Compound & Symmetry & System & Method & Remark & Result \\
\hline
the gas-phase insertion WF6 + SiH2 → W(SiH2F)F5 & - & - & transition-state theory with Eckart tunneling on PBE0-D3(BJ)//ωB97X-D3(BJ) & the same calculation in ωB97M-V missed its lab check on rates; may be far slower at low pressure & log10 of the rate constant in cm³ molecule⁻¹ s⁻¹ (100 °C, high-pressure limit) -13.3; log10 of the rate constant in cm³ molecule⁻¹ s⁻¹ (200 °C, high-pressure limit) -13.1; log10 of the rate constant in cm³ molecule⁻¹ s⁻¹ (300 °C, high-pressure limit) -12.9; log10 of the rate constant in cm³ molecule⁻¹ s⁻¹ (400 °C, high-pressure limit) -12.8 \\
GeH4 adsorbed on β-Si3N4(0001) with 6.0 F and 6.0 NH per nm² & - & coverage 0.67 per nm², intact & r2SCAN+rVV10 & not checked against measurements & adsorption energy (negative if bound) -0.26 eV \\
gaseous bis(bis(trimethylsilyl)amido)germanium (Ge(hmds)2) & - & Si atom (bonded to N and 3 C; one of 4 alike), isolated molecule & r2SCAN on r2SCAN+rVV10 geometries & - & Bader charge of Si (ground state) 2.87 e; Bader charge of Si (with the core hole, counting its charge) 2.15 e \\
an O vacancy with added H near the interface of amorphous Al2O3 on amorphous InGaZnO4 & - & 2.4 Å into the amorphous InGaZnO4 from interface 1 & HSE & one site in one model; not checked against measurements & binding energy (positive if bound) relative to a free H atom (charge +1 before and after) 3.53 eV \\
rhodium monosilicide (RhSi) & Pnma, no. 62 & H hopping between interstitial positions & PBEsol on rescaled r2SCAN geometries & not checked against measurements & migration barrier for diffusion along [010] (without zero-point energy) 0.51 eV; migration barrier for diffusion along [010] (with zero-point energy from r2SCAN) 0.55 eV \\
amorphous InGaZnO₄ & - & In atom (neighbours O at 2.02, 2.07, 2.08 and 2.18 Å; nearest metal Ga at 2.98 Å; 1.85 Å from the defect) at an O vacancy holding one H (charge 0; as H on metal; the missing O was bonded to 2 In, 1 Ga and 1 Zn; nearest metals In at 1.9 Å, In at 2.1 Å, Zn at 2.2 Å, Ga at 3.3 Å and Ga at 3.4 Å) & r²SCAN & a learned potential made the glass; it may ionize in a larger cell; this form is never the stable one in HSE06 & net s spin on the atom (in its PAW sphere) 0.013 electrons; net p spin on the atom (in its PAW sphere) 0.016 electrons; net d spin on the atom (in its PAW sphere) 0.012 electrons \\
interstitial O in amorphous In-Zn oxide (In:Zn = 1:3) & - & charge -1, with O bonded to Zn at 2.09 Å, In at 2.13 Å, Zn at 2.30 Å & r²SCAN & a learned potential made the glass & Bader charge of that O -0.90 e \\
bare anatase TiO2(101) & - & etch step *TiBr + HBr(g) → *TiBr-Br + H (on 1 O) (HBr splitting its H-Br bond; once the site has reacted with 1 HBr), 1.16 nm² cell & r2SCAN+rVV10 & other bonds change too; the product isn't quite the equation's & zero-point correction to the reaction energy (from the separated reactants to the product) 0.14 eV \\
Cd–Lu pair (neutral atoms, isolated) & - & lowest electronic state found, relative to the separate atoms & scalar-relativistic ωB97M-V & not checked against measurements & interaction energy (2.6 Å apart) 0.278 eV; interaction energy (2.8 Å apart) -0.081 eV \\
dissociative (e,2e) reaction of gas-phase InH₂(AsH₃) leading to neutral InH(AsH₃) and the H⁺ ion & - & - & ωB97M-V//ωB97X-D3(BJ) & not checked against measurements & thermochemical threshold energy at 0 K 15.00 eV \\
Ir(111) (clean surface) & - & C atom (in CH3; bonded to 3 H, and to Ir of the surface) of the adsorbed product of the step GaMe3 → GaMe2* + Me*, coverage 0.98 per nm² & r2SCAN ΔSCF on r2SCAN+rVV10 geometries & not checked against measurements; the product may have lower forms & core-level C 1s binding-energy shift (relative to C bonded to 3 H and Ga in gaseous GaMe3, after adding the adsorbate-free surface's work function) -1.32 eV; initial-state part of the C 1s shift (relative to C bonded to 3 H and Ga in gaseous GaMe3, after adding the adsorbate-free surface's work function) 1.53 eV; final-state (screening) part of the C 1s shift (relative to C bonded to 3 H and Ga in gaseous GaMe3, after adding the adsorbate-free surface's work function) -2.85 eV \\
hydroxylated monoclinic ZrO2(-111), with 4.5 bridging OH per nm² & - & HfCl4 adsorbed on a full inhibitor layer of ethanol (bound by EtOH + OH* → C2H5O* + H2O; 4.5 per nm²), 1.33 nm² cell, gas at 10 Pa & transition-state theory on rev-vdW-DF2//r2SCAN+rVV10 & not checked against measurements; with estimated vibrations & log10 of the equilibrium fractional coverage by the intact molecule, ignoring reactions (250 °C) -10.1 \\
HBr on an initially clean (100) surface of Si₀.₅Ge₀.₅ with tilted (buckled) dimers in a p(2×2) arrangement & - & coverage 0.82 per nm², intact & ωB97M-V//r2SCAN+rVV10 & the same calculation in r2SCAN+rVV10 missed its lab check; one random arrangement of the alloy; at best metastable, as a reacted form is lower in r2SCAN+rVV10 & adsorption energy (negative if bound) -0.29 eV \\
β-Ga₂O₃(010) slab with a fluorinated surface holding 11.6 F per nm² & - & ligand transfer F* + SiBr4 → Br* + SiFBr3, which hands Br to a top Ga atom (originally bonded to 3 F and 2 O), 1.37 nm² cell & HSE06-D3(BJ)//r2SCAN+rVV10 & not checked against measurements; the surface is metastable, as it has a lower form & adsorption energy before reaction (negative if bound) -0.95 eV; reaction energy (from the separated reactants to the separated products) -1.02 eV; reaction energy (from the separated reactants to the adsorbed products, before desorption) -1.70 eV; desorption energy of the gaseous product 0.68 eV; reaction energy (from the separated reactants to the separated products, in the surface's lowest form found) -1.19 eV \\
amorphous HfO₂ with 6.7 OH/nm² & - & reaction C2H5O* + H2O → EtOH + OH* at a full inhibitor layer of ethanol (bound by EtOH + OH* → C2H5O* + H2O; 5.9 per nm²), 1.19 nm² cell, gas at 10 Pa & transition-state theory on optB88-vdW//r2SCAN+rVV10 & r2SCAN+rVV10 missed its lab check on layers' densities and losses; one patch of a glass that a learned potential made; the reference surface relaxed to a lower form & log10 of the net rate per site in s⁻¹, ignoring competing reactions (150 °C) 2.9; log10 of the net rate per site in s⁻¹, ignoring competing reactions (250 °C) 3.5; log10 of the net rate per site in s⁻¹, ignoring competing reactions (350 °C) 3.5; log10 of the net rate per site in s⁻¹, ignoring competing reactions (450 °C) 3.3 \\
dissociative electron capture by SiBr to give Si + Br⁻ in the gas phase & - & - & PBE0-D3(BJ)//ωB97X-D3(BJ) & not checked against measurements & thermochemical threshold energy at 0 K 0.54 eV \\
tetragonal (P42/nmc) ZrO2 with Si on 6.25% of the cation sites & - & clamped to the polar phase's (111) plane at -3% biaxial strain, in its own lowest orientation, one quasi-random Zr30Si2O64 cell & r²SCAN & the same calculation in r2SCAN+rVV10 missed its lab check; the tetragonal cell is distorted, and is tetragonal only on average & mean static permittivity (at fixed strain) 30.6; static permittivity normal to the film (at fixed strain, with its fourfold axis at about 55° to the film's normal) 31.2; lowest principal static permittivity (at fixed strain) 19.2; middle principal static permittivity (at fixed strain) 34.0; highest principal static permittivity (at fixed strain) 38.4 \\
non-crystalline In–Ga–Zn oxide with [In]:[Ga]:[Zn] = 1:3:2 & - & O atom (bonded to 1 In and 2 Ga at 1.81 to 2.09 Å), defect-free, quenched sample 4 & r²SCAN & such values missed their lab check; a learned potential made the glass & quadrupole coupling C_Q of ¹⁷O 5.91 MHz; field-gradient asymmetry η 0.46 \\
the reaction CH3CCHCCH2* → CH3CCHCCH* + H* on Ni/Si-terminated NiSi(111) & - & - & rev-vdW-DF2 & not checked against measurements & reaction energy (each species adsorbed separately) -0.22 eV \\
aqueous cleavage of the Ga-O bond of Ga(OH)2(H2O)-OZn(OH)(H2O)2 (a cluster model of an oxide of In, Ga, Zn or Sn, such as IGZO or ITO) by H2O2 (keeping its O-O bond) & - & 3 further explicit waters, etchant at 1 mol/L, a path on which the metal first binds the new group & LC-ωPBE-D3(BJ)/SMD//B3LYP-D4 & this method missed its lab check; the metal has fewer neighbors than in many solids, so may react far more easily than its film; the metal may hold too few waters; ωB97M-V's barriers on metals are below measured ones; forms with a further bridge, which can be much lower, were left out & Gibbs energy barrier at 25 °C (largest rise from the reactants or any minimum reached first) 50.1 kJ/mol; log10 of the Eyring rate per bond in s⁻¹ (25 °C, 1 mol/L of etchant) 4.0 \\
amorphous MoO₃ with an OH density of 4.1 nm⁻², as a model of native Mo oxide & - & reaction HfCp2Me2 → HfC12H16* (in which its Hf-C bond parts; HfCp2Me2 = bis(cyclopentadienyl)dimethylhafnium), 1.46 nm² cell & rev-vdW-DF2//r2SCAN+rVV10 & not checked against measurements; one patch of a glass that a learned potential made & reaction energy (from the separated reactants to the adsorbed products) -3.12 eV \\
gaseous RuOCl2 & - & name: dichlorooxoruthenium & ωB97M-V without VV10//ωB97X-D3(BJ) & a ground state's spin is unsure & dipole moment 1.13 D \\
isolated slab with 6 metal-atom layers built from bulk antipolar Pbca Hf₀.₅Zr₀.₅O₂ in the (100) orientation & - & indexed on a 10.0 × 5.2 × 5.1 Å cell, Hf and Zr in alternate planes, with 1 H2O taken up on each face per 27 Å² cell & r2SCAN+rVV10 & not checked against measurements; sensitive to the arrangement of H; the k-mesh can miss a band edge & electron affinity (from the bulk band edge, mean of both faces) 2.50 eV \\
S⁻ production by DEA to gas-phase MnS₂ with MnS as the neutral fragment & - & - & r2SCAN-D4//ωB97X-D3(BJ) & not checked against measurements & thermochemical threshold energy at 0 K 0.98 eV \\